According to r2SCAN+rVV10, melt-quenched amorphous 82ZnO–9.3In2O3–8.7SnO2 (mol%) (remark: a learned potential made the glass) has a harmonic heat capacity (500 K) of 0.512 J/(g K) and a harmonic heat capacity (600 K) of 0.525 J/(g K).
According to DFT (r2SCAN), amorphous Fe44B32Co24 (remark: a learned potential made the glass) has a harmonic heat capacity (100 K) of 0.220 J/(g K), a harmonic heat capacity (150 K) of 0.329 J/(g K), a harmonic heat capacity (200 K) of 0.401 J/(g K), a harmonic heat capacity (250 K) of 0.450 J/(g K), a harmonic heat capacity (300 K) of 0.483 J/(g K) and a harmonic heat capacity (400 K) of 0.524 J/(g K).